Computed values

## intermetallic Ta₆PtSn (Pm3̄), neutral Pt-site vacancy, 32-atom cell, from the pure elements
vdW-DF-cx results
remark: doubtful: it includes the strain energy of another functional's geometry
E_f: 5.57 eV

## Ga₈P₅Sb₃ (R3), neutral P-site vacancy (site 1 of 3), 32-atom cell, from the pure elements
r²SCAN+SOC results
remark: doubtful: it includes the strain energy of another functional's geometry
E_f: 1.64 eV

## intermetallic Ir₃Rh₂ (I4/mmm), neutral Rh-site vacancy, 25-atom cell, Rh-rich
HSE06 results
remark: doubtful: it includes the strain energy of another functional's geometry
E_f: 2.31 eV

## In₅N₂PAs₂ (Imm2), neutral In-site vacancy (next to 2 As and 2 P), 30-atom cell, from the pure elements
MACE-MPA-0 (machine-learned potential) results
E_f: 2.46 eV

## Fe₇GaN₂ (iron gallium nitride) (Fm3̄m), neutral Fe-site vacancy (12-fold site), 40-atom cell, from the pure elements
PET-OMat-S (machine-learned potential) results
E_f: 0.98 eV

## MgCdZn₈Te₁₀ (magnesium cadmium zinc telluride) (P1), neutral H at an interstitial site, 40-atom cell, from the pure elements
PBEsol results
remark: doubtful
E_f: 1.68 eV

## Sc4RuRh2Sn (R-3m), neutral Sn-on-Sc antisite (14-fold site), 32-atom cell, from the pure elements
PET-OMAD-S (machine-learned potential) results
E_f: 0.56 eV

## LaRh₂P₂ (lanthanum rhodium phosphide) (P4/nmm), neutral Rh-site vacancy (5-fold site), 40-atom cell, from the pure elements
SevenNet-0 (machine-learned potential) results
E_f: 1.51 eV

## CuCrO4 (C2/c), neutral O vacancy (site 2 of 2), 36-atom cell, from the pure elements
HSE06 results
remark: doubtful: it includes the strain energy of another functional's geometry
E_f: -2.24 eV

## Mg₆Bi₂N (magnesium bismuth nitride) (Fm3̄m), neutral antisite Mg on the Bi sublattice, 36-atom cell, from the pure elements
PBEsol results
E_f: 0.90 eV

## In₅Al₂Sb₇ (indium aluminum antimonide) (Imm2), neutral Sb-site vacancy (site 2 of 4), 28-atom cell, from the pure elements
SG4 results
remark: doubtful: it includes the strain energy of another functional's geometry
E_f: 2.76 eV

## Rb5NaO2Te (P4/mmm), neutral Te vacancy, 36-atom cell, from the pure elements
AM05 results
remark: doubtful: it includes the strain energy of another functional's geometry
E_f: 3.29 eV

## SnSi₄ (tin silicide) (Cm), neutral antisite Si on the Sn sublattice, 30-atom cell, Sn-rich
LDA results
remark: doubtful: it includes the strain energy of another functional's geometry
E_f: -0.23 eV

## intermetallic Y₂RhPt₅ (Pbam), neutral Pt-site vacancy (site 2 of 3), 32-atom cell, from the pure elements
MACE-MPA-0 (machine-learned potential) results
E_f: 1.68 eV

## InGa3Se3S (R3m), neutral Ga vacancy (next to 1 Ga and 3 Se), 32-atom cell, from the pure elements
r²SCAN+rVV10 results
E_f: 3.17 eV

## intermetallic MgTiZn₆ (P4/mmm), neutral Mg-site vacancy, 32-atom cell, from the pure elements
PBEsol results
E_f: 1.09 eV

## KNaSn₂Cl₆ (potassium sodium tin chloride) (R3), neutral Cl-site vacancy (site 1 of 2), 30-atom cell, from the pure elements
PBEsol results
E_f: 3.16 eV

## Ga₂Al₃N₂P₃ (P1), neutral Ga-site vacancy (next to 3 N and 1 P), 30-atom cell, from the pure elements
r²SCAN-L results
remark: doubtful: it includes the strain energy of another functional's geometry
E_f: 4.13 eV

## Mg3Y3CuZnGa (P3), neutral Ga-on-Y antisite, 27-atom cell, from the pure elements
r²SCAN+D3(BJ) results
E_f: 1.75 eV

## Nb₂WTiC₄ (niobium tungsten titanium carbide) (R3m), neutral antisite Ti on the W sublattice, 32-atom cell, from the pure elements
HSE06 results
remark: doubtful: it includes the strain energy of another functional's geometry
E_f: -2.89 eV

## InGaAs₂ (indium gallium arsenide) (R3), neutral In-site vacancy (site 2 of 2), 32-atom cell, from the pure elements
PBEsol results
E_f: 1.74 eV

## ScCoP (scandium cobalt phosphide) (Pnma), neutral H at an interstitial site, 24-atom cell, from the pure elements
PBEsol results
E_f: 0.05 eV

## Mg2Zn4SSe5 (P3m1), neutral Zn-on-Mg antisite (site 1 of 2), 48-atom cell, from the pure elements
r²SCAN results
E_f: 1.21 eV

## intermetallic RuRh₂Co (P4/mmm), neutral Rh-site vacancy, 32-atom cell, from the pure elements
SevenNet-0 (machine-learned potential) results
E_f: 1.27 eV